* BaCuBi (P-6m2), (11-20) surface, 6.9 Å film: HISS calculated band gap 0.50 eV
* fluorite-type PtSn2 (Fm-3m), (110) surface, 11.4 Å film: LDA (remark: doubtful: it includes the strain energy of another functional's geometry) surface energy 0.85 J/m²
* Ba2Mg6Sn3 (P-62m): HSE06 (remark: doubtful: it includes the strain energy of another functional's geometry) formation energy -0.41 eV per atom
* ScFe2CP (Cmcm), point defect Mn_Sc, sublattice concentration 1/6: r2SCAN (remark: doubtful: the cells may be in different spin or electronic states, so their differences needn't come from the stated change) density of states within about 0.4 eV of the Fermi level 0.488 states/eV per atom, spin polarisation near the Fermi level -4.37 %, net spin moment of the cell 4.272 μB
* SbVO4 (Pbcn): MACE-MPA-0 (machine-learned potential) volume 14.1 Å³ per atom
* LiScTi2O6 (Pmc21): HSE06 calculated widest gap near the Fermi level 4.899 eV, calculated gap between filled and empty levels 4.899 eV
* LiZnPO4(100) surface (I-4), d_slab = 4.7 Å: r2SCAN ionization potential 7.91 eV
* Cd5HgS3Se3 (P3m1), neutral Se vacancy (next to 1 Cd and 3 Hg), 48-atom cell, from the pure elements: PET-OMAD-S (machine-learned potential) formation energy 1.76 eV
* Na3BiO4(010) surface (P2/c), d_slab = 13.4 Å: LDA (remark: doubtful: it includes the strain energy of another functional's geometry) surface energy 0.73 J/m²
* Ag2Cr2SiS6 (C2/m): PBEsol (remark: not the ground state) lowest optical phonon at the zone centre (negative if imaginary) 14.66 cm⁻¹
* Mn2Hf2ZrS8 (C2): r2SCAN formation energy -1.57 eV per atom
* Na5NpO6 (C2/m), neutral point defect V_Na (site 2 of 3), 36-atom supercell: PBEsol net spin moment of the cell 1 μB, largest spin moment on one atom 0.084 μB
* ZrAg2(100) surface (I4/mmm), d_slab = 8.8 Å: r2SCAN mean distance to the nearest neighbour 2.849 Å, distance between the film's outermost nuclei 7.116 Å, shortest distance between two atoms 2.813 Å
* ZrSn3S4Se4 (C2/m), Te substituting for S (next to 2 Sn and 1 Zr), 1 in 8: evGW@r²SCAN calculated widest gap near the Fermi level 0.569 eV, calculated gap between filled and empty levels 0.569 eV
* Zr2AgSe4 (I4_1/amd), point defect Ti_Zr, sublattice concentration 1/8: PBEsol density of states within about 0.4 eV of the Fermi level 0.452 states/eV per atom, spin polarisation near the Fermi level 8.57 %, net spin moment of the cell 0.841 μB, largest spin moment on one atom 0.462 μB
* KPbF2Br(100) surface (Cmcm), d_slab = 5.9 Å: HISS electron affinity 2.29 eV
* Be2Zn4TeSe5 (Cm): r2SCAN transverse speed of sound in a polycrystal 2.555 km/s, elastic Debye temperature 303.2 K
* antifluorite Mg2Ge (Fm-3m), point defect Se_Ge, sublattice concentration 1/16: r2SCAN lattice constant a 6.373 Å, mean distance from the doped site to its 8 nearest neighbours 2.904 Å, change in volume per atom 0.291 %
* Ta2NbRh2Co7 (P4mm), neutral point defect Ta_Nb, 48-atom supercell: r2SCAN density of states within about 0.4 eV of the Fermi level 0.785 states/eV per atom
* K2HN3C3O3 (Cmcm), Si substituting for C (site 2 of 2), 1 in 6: HSE06 lattice constant a 13.66 Å, lattice constant b 6.732 Å, lattice constant c 7.031 Å, mean distance from the doped site to its 3 nearest neighbours 1.616 Å, change in volume per atom 5.034 %
* MAX-phase Ti2GaN, point defect Ag_Ga, sublattice concentration 1/8: r2SCAN lattice constant a 3.004 Å, lattice constant c 13.31 Å, mean distance from the doped site to its 12 nearest neighbours 2.910 Å, change in volume per atom 0.914 %
* Fe5CoNi4 (P4/mmm), (110) surface, 5.2 Å film: r²SCAN+rVV10 net magnetic moment 2.02 μB per atom
* Ca3CoIn3Sn2 (P-62m), neutral point defect V_Ca, 27-atom supercell: r2SCAN density of states within about 0.4 eV of the Fermi level 0.549 states/eV per atom
* BaSrPBr (R3m): HSE06 volume 34.8 Å³ per atom